## Ru2Sc3Mg [P4/mmm, tetragonal], Ir_Ru center, site fraction 1/8
r2SCAN+rVV10 results
DOS within ~0.4 eV of EF: 0.491 states/eV per atom

## Cu7Pt3Co2 [Cmmm, orthorhombic]
r2SCAN+rVV10 results
DOS within ~0.4 eV of EF: 0.506 states/eV per atom
near-EF spin polarization: -37.33 %
maximum local spin moment: 2.111 μ_B

## Ni2LaMgP2(11-20) surface [P-3m1, trigonal], 7.9 Å thick layer
PET-OMat-S (machine-learned potential) results
surface formation energy: 0.99 J/m^2

## Pt5SSe4Te5 [P3m1, trigonal]
HSE06+D3(BJ) results
DOS within ~0.4 eV of EF: 0.283 states/eV per atom

## SnRu5Sc6 [C2/m, monoclinic], Lu_Sc center (9-fold site), site fraction 1/12
r2SCAN results
cell parameter a: 8.067 Å
b: 13.66 Å
cell length c: 4.588 Å
average bond length at the dopant site (9 nearest neighbors): 2.874 Å
volumetric strain based on volume per atom: 1.040 %

## manganese(II) fluorosulfate (MnS2O6F2) [P-3, trigonal]
LDA+U results
remark: doubtful
directional harmonic mean hole mass ⟨1/mh*⟩⁻¹: 2.829 m0

## Co2CaSiGe [I4mm, tetragonal], V_Ca^0 center, pure-element reservoirs, 25-atom supercell
HSE06 results
remark: doubtful: it includes the strain energy of another functional's geometry
defect formation enthalpy ΔHf: 3.71 eV

## TiZr2GeO8 [C222, orthorhombic], vanadium-on-titanium substitution, site fraction 1/4
PBEsol results
energy of substitution: 2.64 eV

## scandium sesquisulfide (Sc2S3), Bi_S center (3-fold site) in a sheet, site fraction 1/21
SevenNet-l3i5 (machine-learned potential) results
energy of substitution: 2.91 eV

## Ga2IrBa [R-3m, rhombohedral]
PBEsol results
DOS within ~0.2 eV of EF: 0.705 states/eV per atom
average Fermi velocity: 5.191 10⁵ m/s
G_VRH: 30.02 GPa
VRH-averaged elastic modulus E: 79.26 GPa
elastic constant C11: 156.1 GPa
elastic constant C12: 69.82 GPa

## MnTi9Ge7 [P3, trigonal], dopants close together
HSEsol results
remark: doubtful: it includes the strain energy of another functional's geometry
energy of the pair relative to the two isolated defects: 0.100 eV

## Mg2AgInS4 [Cm]
HSE06 results
calculated bandgap energy: 1.72 eV

## PtSnTaS6 [Cm, monoclinic]
r2SCAN results
DOS within ~0.2 eV of EF: 0.405 states/eV per atom

## AlZnY2 [Fm-3m, cubic], V_Al^0 center, pure-element reservoirs, 32-atom supercell
LDA results
remark: doubtful: it includes the strain energy of another functional's geometry
defect formation enthalpy ΔHf: 2.03 eV

## γ-MoC [P-6m2], Zr substituting for Mo, 1 in 18
r2SCAN results
DOS within ~0.4 eV of EF: 0.285 states/eV per atom

## ordered InP0.75Sb0.25(11-20) surface [R3m, rhombohedral], 4.3 Å thick layer
r2SCAN results
surface formation energy: 0.46 J/m^2

## Mo2WNb(010) surface [Immm, orthorhombic], 9.0 Å thick layer
HISS results
WF: 4.68 eV

## Zn2HgS3(010) surface [Fdd2, orthorhombic], 11.7 Å thick layer
HSE06 results
calculated bandgap energy: 2.55 eV

## Zn6Ag5Au(100) surface [C2/m, monoclinic], 6.8 Å thick layer
PBEsol results
remark: doubtful: the k-mesh, or the interpolation on it, may be too coarse
WF: 4.71 eV

## La2SnGe2 [P4/mbm], Pb substituting for Sn, 1 in 6
r2SCAN+D3(BJ) results
DOS within ~0.4 eV of EF: 0.426 states/eV per atom

## indium(III) bromide (InBr3) [C2/m, monoclinic], two-dimensional crystal, 3 ML
BEEF-vdW results
cleavage energy: 0.15 J/m^2

## InCu4Ag [F-43m, cubic], Ag_Cu^0 center, pure-element reservoirs, 24-atom supercell
PBEsol results
defect formation enthalpy ΔHf: 0.43 eV

## WTaS2Se2 [R3m, rhombohedral], Cl_Se center (next to 3 W), site fraction 1/8
rVV10 results
remark: doubtful: the average over energy may be far from the value at the Fermi level itself, and can even change the other way
DOS within ~0.4 eV of EF: 0.456 states/eV per atom

## Bi4Ag3YBa2 [P-4m2, tetragonal], Bi_Ag^0 center (4-fold site), pure-element reservoirs, 30-atom supercell
PET-OMat-S (machine-learned potential) results
defect formation enthalpy ΔHf: 0.27 eV